Ba<sub>2</sub>MoN<sub>2</sub> [R-3] | r²SCAN+rVV10 | volume 29.6 Å³ per atom